First-principles data

gaseous NbI, name: niobium monoiodide by B2GP-PLYP-D3(BJ)//ωB97X-D3(BJ) (remark: not checked against measurements; a ground state's spin is unsure; probably a little low, as the bonds to iodine come out too short) => vertical detachment energy of the anion 1.24 eV
gaseous Si2F6, name: hexafluorodisilane by r2SCAN-D4//ωB97X-D3(BJ) (remark: not checked against measurements) => vertical detachment energy of the anion 2.39 eV
gaseous HfCl(OH), name: chloro(hydroxo)hafnium by B2GP-PLYP-D3(BJ)//ωB97X-D3(BJ) (remark: not checked against measurements) => vertical detachment energy of the anion 0.88 eV
gaseous BF3(OH2), name: aquatrifluoroboron by PBE0-D3(BJ)//ωB97X-D3(BJ) (remark: not checked against measurements; not a one-electron transition, so may not be a spectrum's first strong band) => vertical electron detachment energy of the weakly bound anionic fragment complex 5.71 eV
gaseous IrCp(CO)(CNMe), name: carbonyl(cyclopentadienyl)(methyl isocyanide)iridium by ωB97M-V//ωB97X-D3(BJ) (remark: not checked against measurements; the ion is at best metastable) => vertical detachment energy of the anion 1.08 eV
gaseous Ta(O)Me, name: methyloxotantalum by CCSD(T)//ωB97X-D3(BJ) (remark: not checked against measurements; lacks the spin-orbit correction) => vertical detachment energy of the anion 1.34 eV
gaseous CHClBrI, name: bromochloroiodomethane by ωB97M-V//ωB97X-D3(BJ) (remark: not checked against measurements; spin-contaminated) => vertical electron detachment energy of the weakly bound anionic fragment complex 3.36 eV
gaseous MoO(NH2)2, name: diamidooxomolybdenum by B2GP-PLYP-D3(BJ)//ωB97X-D3(BJ) (remark: not checked against measurements) => vertical detachment energy of the anion 1.07 eV
gaseous TiCl4(OH2), name: aquatetrachlorotitanium by ωB97M-V//ωB97X-D3(BJ) (remark: not checked against measurements; far from the other functionals) => vertical detachment energy of the anion 3.64 eV
gaseous InMe2I, name: iododimethylindium by PBE0-D3(BJ)//ωB97X-D3(BJ) (remark: not checked against measurements; probably a little low, as the bonds to iodine come out too short) => vertical detachment energy of the anion 1.79 eV
gaseous ZnO, name: zinc monoxide by B2GP-PLYP-D3(BJ)//ωB97X-D3(BJ) (remark: not checked against measurements) => vertical detachment energy of the anion 2.17 eV
gaseous FeOBr2, name: dibromooxoiron by B2GP-PLYP-D3(BJ)//ωB97X-D3(BJ) (remark: not checked against measurements) => vertical detachment energy of the anion 4.61 eV